{"compound": "gaseous MnF4", "system": "name: manganese tetrafluoride", "method": "ωB97X-D3(BJ)", "center-to-ligand d_min(Mn–F) [Å]": 1.680, "max. central atom-ligand distance d(Mn-F) [Å]": 1.722, "smallest fluorine–manganese–fluorine angle [deg]": 102, "max. bond angle F-Mn-F [deg]": 138}